DFT results

r²SCAN+rVV10 predicts that SrSnF4 (P4/nmm) has a distance to the next valence band of 0.68 eV.
r²SCAN predicts that monoclinic LiTlPbF<sub>4</sub> (P2<sub>1</sub>/m, no. 11) has a distance to the next valence band of 0.00 eV.